C2Nb2Ta in R-3m, (11-20) slab, 7.8 Å thick layer
functional: HSE
calculated band gap: 0.00 eV

Mo2Se6Ta in Cm, 2D form, thickness of 2 layers
functional: optB88-vdW
calculated band gap: 0.00 eV

Ni4Pd in I4/m
functional: HSE03
calculated band gap: 0.00 eV

ordered InCl0.6I0.4 in C2/m, (010) slab, 9.5 Å thick layer
functional: HSE
calculated band gap: 2.90 eV

KLuO2 in R-3m, (11-20) surface, 6.7 Å film
functional: GAM
calculated band gap: 2.13 eV

Ir4Ru5 in I4/mmm, (100) slab, 16.1 Å thick layer
functional: r²SCAN+SOC
calculated band gap: 0.00 eV

Sb2Te3 in P-3m1, 2D form, 1L nanosheet
functional: SCAN+rVV10
calculated band gap: 0.75 eV
measured: bulk Sb2Te3 (rhombohedral, R-3m): band gap = 0.3 eV

NiO3Ti in R3c
functional: HSE
remark: not the ground state
calculated band gap: 3.69 eV

Zr6VNiO2 in Amm2
functional: PBEsol+DMFT
calculated band gap: 0.00 eV

Br2Cd in R-3m, 2D form, thickness of 2 layers
functional: r²SCAN+D3(BJ)
calculated band gap: 3.75 eV

Mn2NPY in Cmcm, (100) slab, 5.4 Å thick layer
functional: r²SCAN+rVV10
calculated band gap: 0.00 eV

CoPt5, (110)-oriented film, parent-cubic {100} orientation, with a thickness of about 8 Å
functional: HSE
calculated band gap: 0.00 eV

WMo3C4 in Pmn21, (100) surface, 7.2 Å film
functional: HSE
calculated band gap: 0.00 eV

AgGaZn2 in P4/mmm, (110) slab, 7.2 Å thick layer
functional: HSE
calculated band gap: 0.00 eV

AgInS3Ti, (010)-oriented film, slab thickness of about 8 Å, surface indexed in the ordered cell
functional: vdW-DF3-opt1
calculated band gap: 0.00 eV

NbW2S5Te in Cm
functional: HSE06+D3(BJ)
calculated band gap: 0.00 eV